formula; space group; case; method; remark; result
lead hafnium tin oxide (Pb3Hf2SnO9); Cm, monoclinic; -; r2SCAN meta-GGA; doubtful; harmonic mean of the directional hole effective masses 0.912 m0
Y2ZnO4; R3m; -4.5% biaxial strain in the (11-20) plane; DFT (PBE); doubtful; harmonic mean of the directional hole effective masses 2.086 m0
In5BN6; R3, rhombohedral; -; r²SCAN+rVV10; -; harmonic mean of the directional hole effective masses 0.742 m0
Al5P3As2; R3m, rhombohedral; -; DFT (PBE); -; "harmonic mean of the directional hole effective masses 0.302 m0; Voigt–Reuss–Hill shear modulus 44.02 GPa; Young's modulus E in the Hill approximation 110.7 GPa; elastic stiffness coefficient c11 143.0 GPa; elastic stiffness coefficient c12 47.13 GPa"